Crystal  Symmetry  System  Functional  Remark  Result
YScO2(O2)  Cm  point defect Cl_O, Wyckoff site 2a, x = 0.78, y = 0, z = 0.66  r2SCAN with HSE06 band edges  -  transition level above valence band (+1/-1) 2.27 eV; transition level below conduction band (+1/-1) 3.18 eV
YBS3O12  C2/c  point defect Be_B  r2SCAN with HSE06 band edges  further charges may be stable  transition level above valence band (0/-1) 1.90 eV; transition level below conduction band (0/-1) 5.66 eV
AgBi2InS5  Cmc21  point defect Sn_Bi, Wyckoff site 4a, x = 0, y = 0.35, z = 0.28  HSE  -  transition level above valence band (+1/-1) 0.18 eV; transition level below conduction band (+1/-1) 1.68 eV
KBePO4 (potassium beryllium phosphate)  Pna21  point defect H_i  r2SCAN with HSE06 band edges  -  transition level above valence band (+1/-1) 4.13 eV; transition level below conduction band (+1/-1) 3.08 eV
MgGe2O5  P-1  Sb on Ge's site, site 1b at 0 0 0.5  DD-RSH-CAM  -  transition level above valence band (+1/-1) 5.64 eV; transition level below conduction band (+1/-1) 0.77 eV
Sr3Si2As4  C2/c  point defect V_As, 8f lattice site located at 0.24, 0.43, 0.25  DD-RSH-CAM  further charges may be stable  transition level above valence band (+3/+1) 0.12 eV; transition level below conduction band (+3/+1) 1.47 eV; transition level above valence band (+1/0) 1.56 eV; transition level below conduction band (+1/0) 0.03 eV
BaSnSi3O9  P-6c2  point defect K_Ba  DD-RSH-CAM  further charges may be stable  transition level above valence band (0/-1) 2.42 eV; transition level below conduction band (0/-1) 5.90 eV
Ag2Zr(SeO3)2F2  Cmce  Al on Zr's site  HSE  further charges may be stable  transition level above valence band (0/-1) 0.65 eV; transition level below conduction band (0/-1) 3.10 eV
AgCu2NbSe4  P-42m  point defect V_Nb  DD-RSH-CAM  further charges may be stable  transition level above valence band (-2/-3) 2.22 eV; transition level below conduction band (-2/-3) 0.25 eV
CaAs2O6  P-31m  interstitial As  HSE  -  transition level above valence band (+5/+3) 1.96 eV; transition level below conduction band (+5/+3) 3.75 eV; transition level above valence band (+3/+1) 2.66 eV; transition level below conduction band (+3/+1) 3.05 eV; transition level above valence band (+1/0) 4.79 eV; transition level below conduction band (+1/0) 0.92 eV
Sc4SeS5  C2/m  point defect V_Se  HSE  further charges may be stable  transition level above valence band (+2/+1) 0.92 eV; transition level below conduction band (+2/+1) 0.07 eV; transition level above valence band (+1/0) 0.97 eV; transition level below conduction band (+1/0) 0.02 eV
Cu2MgSiTe3S  Cm  P on Si's site  HSE  -  transition level above valence band (+1/0) 0.85 eV; transition level below conduction band (+1/0) 0.87 eV; transition level above valence band (0/-1) 1.09 eV; transition level below conduction band (0/-1) 0.63 eV